Simulation summary

formula	symmetry	case	method	remark	result
Sr2Y2CuAgO8	Amm2	-	GGA-PBEsol	-	volume 12.9 Å³ per atom
Eu2Rh2Al8SiGe3	I4mm	-	SOGGA	-	magnetic moment 0.85 μB per atom
Ga7As3Bi4	R3m	keeping the Al7As3Bi4 lattice	r²SCAN	-	density of states within about 0.4 eV of the Fermi level 0.078 states/eV per atom
CsZnCdBO3Cl2	R3	pressure: 1.5 GPa	DD-r2SCANH	-	theoretical smallest direct gap 7.578 eV
tetragonal W5Si3	-	-	GGA-PBEsol	-	density of states within about 0.4 eV of the Fermi level 0.567 states/eV per atom
Sr2Ni2GeSi	P4mm	-	GGA-PBEsol	-	density of states within about 0.2 eV of the Fermi level 0.660 states/eV per atom
ordered Mg0.8Cd0.2Se0.4Te0.6	R3m	-	GGA-PBEsol	-	formation energy -0.84 eV per atom
Cr8Ru	I4/mmm	+3% biaxial strain in the (001) plane	GGA-PBEsol	-	theoretical band gap 0.00 eV
Mo3SiC	Cmcm	-	r²SCAN	-	density of states within about 0.2 eV of the Fermi level 0.641 states/eV per atom
Lu2CrAlO6	P4/mmm	-	r2SCAN+rVV10	not the ground state	electron effective mass 0.48 electron masses
TiNi6Pb	P4/mmm	-	WC	-	formation energy -0.16 eV per atom
YbBiO2	R-3m	-	OFR2	-	density of states within about 0.2 eV of the Fermi level 0.284 states/eV per atom; mean Fermi velocity 5.252 10⁵ m/s
PdCuAuIn	Pmmm	-	PBEsol+SOC	-	density of states within about 0.2 eV of the Fermi level 0.374 states/eV per atom
Na3VTe4	R3m	-	MACE-MPA-0+D3(BJ) (machine-learned potential)	-	volume 28.8 Å³ per atom
Ni5Co2Pt4	Cm	-	EAM (force field)	-	volume 12.1 Å³ per atom
KAgHgS2	C2/m	+3% biaxial (010) strain at constant perpendicular cell length	r²SCAN	-	energy relative to the unstrained cell 5.239 meV/atom; mean in-plane stress, positive in tension 1.001 GPa